DFT results

## 2H-carborundum, starting prototype: wurtzite
DFT-LDA results
energy relative to the P63mc structure: 3.52 meV/atom

## baria (BaO) in F4̄3m
DFT-LDA results
energy relative to the P63mc structure: -0.35 meV/atom